First-principles data

Ta6PdRhPt4 (I4/mmm) was studied in DFT (PBEsol), where its density of states within about 0.4 eV of the Fermi level equals 0.622 states/eV per atom, its shear modulus (Hill average) equals 117.7 GPa, its Young's modulus (Hill average) equals 307.4 GPa, its highest zone-centre vibration of the computed cell equals 221.8 cm⁻¹, its energy of mixing from Ta3RhPt2 and Ta3PdPt2 in the P4/mmm structure equals -0.831 meV/atom and its Poisson's ratio (Hill average) equals 0.305.
Within HSE06 hybrid DFT, rhombohedral AgAlCu$_2$Sc$_4$ (R$\bar{3}$m) is found to have a density of states within about 0.4 eV of the Fermi level of 0.559 states/eV per atom.
Within DFT (PBEsol), $\mathrm{Mo_{Ir}}$ in L10 IrV (1 out of 16) is found to have a density of states within about 0.4 eV of the Fermi level of 1.003 states/eV per atom.
Within rVV10, a neutral W vacancy (site 1 of 2) in TaW3S8 (Imm2) (24-atom cell) is found to have a density of states within about 0.4 eV of the Fermi level of 0.412 states/eV per atom.
rhombohedral AsNaTe$_2$Zr$_2$ (R$\bar{3}$m) was studied in rev-vdW-DF2, where its density of states within about 0.4 eV of the Fermi level equals 0.315 states/eV per atom.
Within r2SCAN meta-GGA, $\mathrm{W_{Hf}}$ in rhombohedral AsHf$_2$P (R$\bar{3}$m) (1 out of 32) is found to have a density of states within about 0.4 eV of the Fermi level of 0.379 states/eV per atom.
hexagonal Ag$_2$AuMg$_6$Rh$_2$Y$_6$Zn (P$\bar{6}$) was studied in r2SCAN meta-GGA, where its density of states within about 0.4 eV of the Fermi level equals 0.705 states/eV per atom and its energy of mixing from Mg3Y3RhAgZn and Mg3Y3RhAgAu in the P-6 structure equals 2.904 meV/atom.
tetragonal BCRhY (P4/nmm) was studied in HSE06 hybrid DFT, where its density of states within about 0.4 eV of the Fermi level equals 0.334 states/eV per atom.
Within HSE06 hybrid DFT, monoclinic MoNi$_3$Pt$_4$ (C2/m) is found to have a density of states within about 0.4 eV of the Fermi level of 0.343 states/eV per atom and a largest spin moment on one atom of 1.350 μB.
Within mBEEF, neutral $\mathrm{Au_{Sc}}$ (site 2 of 2) in hexagonal AuGaSc (P$\bar{6}$m2) (36-atom simulation cell) is found to have a density of states within about 0.4 eV of the Fermi level of 0.452 states/eV per atom.
Neutral $\mathrm{V_{As}}$ in tetragonal AlAsZr$_4$ (P4/mcc) (24-atom simulation cell) was studied in DFT (PBEsol), where its density of states within about 0.4 eV of the Fermi level equals 0.847 states/eV per atom.
Within r2SCAN meta-GGA, $\mathrm{Sc_{Ta}}$ (site 3 of 3) in monoclinic MoTa$_5$ (C2/m) (1 out of 20) is found to have a density of states within about 0.4 eV of the Fermi level of 1.036 states/eV per atom.
Within vdW-DF-cx, monoclinic Ge$_5$Sn (P2$_1$/m) is found to have a density of states within about 0.4 eV of the Fermi level of 0.068 states/eV per atom.
Within DFT-LDA, SrMgPdZn (R3m) is found to have a density of states within about 0.4 eV of the Fermi level of 0.491 states/eV per atom.
orthorhombic C$_3$Ge$_5$Pb$_4$Si$_4$ (Imm2) was studied in r2SCAN meta-GGA, where its density of states within about 0.4 eV of the Fermi level equals 0.282 states/eV per atom.
Within v2-sregTM, orthorhombic Al$_6$Mn (Cmcm) is found to have a density of states within about 0.4 eV of the Fermi level of 0.336 states/eV per atom.